Calculated properties

compound & space group & system & theory & remark & result & measured \\
\hline
yttrium palladium gallium germanide (Y$_{2}$Pd$_{4}$GaGe$_{3}$) & C222 & Bi dopant on a Ge site (4-fold site), 1/9 substitution & r²SCAN & - & unit cell dimension a 5.981 Å; cell length b 5.976 Å; cell length c 10.46 Å; mean dopant-site bond length (CN = 4) 2.715 Å; atomic volume change ΔΩ/Ω$_{0}$ 2.548 % & - \\
Ti$_{2}$PtPdIn$_{2}$ intermetallic & P-6m2 & Ga dopant on an In site (next to 3 Pd, 2 Pt and 6 Ti), 1/12 substitution & r²SCAN & - & unit cell dimension a 4.621 Å; cell length c 5.546 Å; mean dopant-site bond length (CN = 11) 2.801 Å; atomic volume change ΔΩ/Ω$_{0}$ -0.978 % & - \\
LiSrBi intermetallic & Pnma & - & r²SCAN & - & unit cell dimension a 8.192 Å; cell length b 4.912 Å; cell length c 8.661 Å & - \\
SrRu2O6 & P-31m & C substituting for O, 5.56% C & r²SCAN & - & unit cell dimension a 5.210 Å; cell length c 5.310 Å; mean dopant-site bond length (CN = 2) 1.824 Å; atomic volume change ΔΩ/Ω$_{0}$ 1.989 % & - \\
Mg$_{3}$Y$_{3}$AgCuZn & P3 & Sn dopant on a Zn site, 1/6 substitution & r²SCAN & - & unit cell dimension a 7.554 Å; cell length c 4.128 Å; mean dopant-site bond length (CN = 9) 3.086 Å; atomic volume change ΔΩ/Ω$_{0}$ 0.656 % & - \\
SnSi$_{3}$C & Imm2 & - & r²SCAN & - & unit cell dimension a 3.697 Å; cell length b 3.753 Å; cell length c 26.47 Å; crystallographic density D$_{x}$ 3.888 g cm⁻³; mean nearest-neighbour distance 2.240 Å; smallest interatomic separation 2.081 Å & - \\
Sn2Ge3 & C2/m & Sb substituting for Ge (site 2 of 3), 1 in 18 & PBEsol & - & unit cell dimension a 7.466 Å; cell length b 4.309 Å; cell length c 17.61 Å; mean dopant-site bond length (CN = 4) 2.723 Å; atomic volume change ΔΩ/Ω$_{0}$ 1.968 % & - \\
zirconium palladium sulfide (Zr$_{2}$PdS$_{4}$) & I4$_{1}$/amd & - & PBEsol & - & unit cell dimension a 7.391 Å; cell length c 10.36 Å & - \\
In$_{3}$Al$_{3}$P$_{5}$As & P1 & - & r²SCAN & - & unit cell dimension a 4.042 Å; cell length b 7.005 Å; cell length c 10.69 Å & - \\
ScCo$_{4}$Al$_{8}$ intermetallic & Immm & Pb dopant on an Al site (next to 5 Al, 4 Co and 1 Sc), 1/16 substitution & r²SCAN & - & unit cell dimension a 5.085 Å; cell length b 8.414 Å; cell length c 8.476 Å; mean dopant-site bond length (CN = 10) 2.762 Å; atomic volume change ΔΩ/Ω$_{0}$ 2.782 % & - \\
cubic perovskite BaMoO3 & Pm-3m & Si substituting for Mo, 1 in 8 & r²SCAN & - & unit cell dimension a 4.009 Å; mean dopant-site bond length (CN = 6) 1.861 Å; atomic volume change ΔΩ/Ω$_{0}$ -2.101 % & - \\
Ba4SbTe2Cl & I4/mmm & - & r²SCAN & - & unit cell dimension a 6.969 Å; cell length c 14.03 Å & - \\
Ag$_{2}$ClBr & I-42d & - & PBEsol & - & unit cell dimension a 5.999 Å; cell length c 12.05 Å; crystallographic density D$_{x}$ 5.071 g cm⁻³; mean nearest-neighbour distance 2.577 Å; average distance from Br to its 4 nearest neighbors 2.654 Å & - \\
cadmium mercury selenide (CdHgSe$_{2}$) & I-42d & Bi dopant on a Se site, 1/16 substitution & r²SCAN & - & unit cell dimension a 6.131 Å; cell length c 12.61 Å; mean dopant-site bond length (CN = 4) 2.834 Å; atomic volume change ΔΩ/Ω$_{0}$ 1.437 % & - \\
CrMnPd$_{6}$ intermetallic & P4/mmm & Zn dopant on a Mn site, 1/4 substitution & r²SCAN & - & unit cell dimension a 3.893 Å; cell length c 7.791 Å; mean dopant-site bond length (CN = 12) 2.749 Å; atomic volume change ΔΩ/Ω$_{0}$ -0.233 % & - \\
calcium magnesium copper arsenide (Ca$_{3}$Mg$_{2}$Cu$_{2}$As$_{4}$) & P-3m1 & - & r²SCAN & - & unit cell dimension a 4.235 Å; cell length c 15.07 Å & - \\
AlB$_{2}$ (aluminium diboride) & P6/mmm & Li dopant on an Al site, 1/24 substitution & r²SCAN & - & unit cell dimension a 2.993 Å; cell length c 3.253 Å; mean dopant-site bond length (CN = 12) 2.380 Å; atomic volume change ΔΩ/Ω$_{0}$ -0.482 % & - \\
Ca4Ti4O11 & Pm & - & PBEsol & - & unit cell dimension a 5.349 Å; cell length b 7.592 Å; cell length c 5.445 Å & - \\
ZnSbI & C2/c & - & r2SCAN+D3(BJ) & - & unit cell dimension a 4.592 Å; cell length b 21.22 Å; cell length c 4.163 Å & - \\
cinnabar (mercury(II) sulfide) & P3$_{2}$21 & - & r2SCAN+rVV10 & - & unit cell dimension a 4.163 Å; cell length c 9.540 Å & a = 4.142, c = 9.489 Å (α (cinnabar)) \\
tetragonal iron disilicide & - & Co dopant on a Si site, 1/16 substitution & r²SCAN & - & unit cell dimension a 2.671 Å; cell length c 5.146 Å; mean dopant-site bond length (CN = 5) 2.444 Å; atomic volume change ΔΩ/Ω$_{0}$ 0.083 % & - \\
CoPO$_{4}$ (cobalt(III) phosphate) & Pnma & - & r²SCAN & not the ground state & unit cell dimension a 9.564 Å; cell length b 5.844 Å; cell length c 4.826 Å & - \\
Pd$_{2}$ZnIn intermetallic & P4/mmm & - & r²SCAN & - & unit cell dimension a 3.054 Å; cell length c 6.724 Å & - \\
gold indium antimonide (Au$_{4}$InSb) & P2/c & Ni dopant on an Au site (site 1 of 2), 1/16 substitution & PBEsol & - & unit cell dimension a 7.056 Å; cell length b 6.459 Å; cell length c 5.503 Å; mean dopant-site bond length (CN = 9) 2.755 Å; atomic volume change ΔΩ/Ω$_{0}$ -1.839 % & - \\
xifengite (Fe$_{5}$Si$_{3}$) & - & Ir dopant on a Fe site (8-fold site), 1/20 substitution & r²SCAN & doubtful: the cells may differ in a second way, such as a distortion that only some of them made, so their differences needn't come from the stated change & unit cell dimension a 6.727 Å; cell length c 4.719 Å; mean dopant-site bond length (CN = 8) 2.440 Å; atomic volume change ΔΩ/Ω$_{0}$ 1.917 % & - \\
wurtz-stannite MgCu$_{2}$SiS$_{4}$ & - & As dopant on a Cu site, 1/8 substitution & HSE06 & - & unit cell dimension a 7.495 Å; cell length b 6.583 Å; cell length c 6.329 Å; mean dopant-site bond length (CN = 4) 2.560 Å; atomic volume change ΔΩ/Ω$_{0}$ 2.861 % & - \\
α-V2O5 & Pmmn & Re substituting for V, 1 in 8 & r²SCAN & - & unit cell dimension a 3.606 Å; atomic volume change ΔΩ/Ω$_{0}$ -1.202 % & - \\
Ti3AlC & R-3m & Pd substituting for Al, 1 in 7 & r²SCAN & - & unit cell dimension a 5.893 Å; cell length c 7.204 Å; mean dopant-site bond length (CN = 12) 2.939 Å; atomic volume change ΔΩ/Ω$_{0}$ -0.194 % & - \\
lanthanum copper oxide (La$_{4}$CuO$_{7}$) & C2/m & Ba dopant on a La site (8-fold site), 1/12 substitution & r²SCAN & - & unit cell dimension a 13.59 Å; cell length b 4.025 Å; cell length c 9.312 Å; mean dopant-site bond length (CN = 8) 2.748 Å; atomic volume change ΔΩ/Ω$_{0}$ 1.930 % & - \\
vanadium tin oxide (V$_{2}$SnO$_{6}$) & P-31m & - & r²SCAN & - & unit cell dimension a 4.886 Å; cell length c 4.519 Å & - \\
tantalum boride (Ta$_{3}$B$_{2}$) & P4/mbm & Ir dopant on a Ta site (6-fold site), 1/18 substitution & r²SCAN & - & unit cell dimension a 6.169 Å; cell length c 3.279 Å; mean dopant-site bond length (CN = 6) 2.471 Å; atomic volume change ΔΩ/Ω$_{0}$ -0.709 % & - \\
calcium copper zinc phosphide (Ca$_{3}$Cu$_{2}$Zn$_{2}$P$_{4}$) & P-3m1 & Si dopant on a P site (3-fold site), 1/12 substitution & r²SCAN & - & unit cell dimension a 4.009 Å; cell length c 14.84 Å; mean dopant-site bond length (CN = 3) 2.330 Å; atomic volume change ΔΩ/Ω$_{0}$ 0.858 % & - \\